Simulation summary

Formula; Space group; System; Functional; Energy to give off solid I by the RPA [eV per I atom]
monoclinic AgInI₄ (silver indium iodide); P2/c; reaction: release_I; the RPA on a reaction (on r2SCAN's orbitals); 0.29